DFT results

SevenNet-l3i5 (machine-learned potential) run on ThPt2Si2 (Fmmm) finished: C44 = 61.59 GPa, Poisson's ratio (Hill) = 0.371, longitudinal wave velocity of the polycrystalline aggregate = 4.131 km/s, aggregate shear-wave velocity V_S = 1.870 km/s, elastic-constant Debye temperature T_D = 238.9 K
SevenNet-0 (machine-learned potential) run on Cs2SbOF5 (I4mm) finished: C44 = 5.37 GPa, Poisson's ratio (Hill) = 0.302, longitudinal wave velocity of the polycrystalline aggregate = 2.174 km/s, aggregate shear-wave velocity V_S = 1.158 km/s, elastic-constant Debye temperature T_D = 134.9 K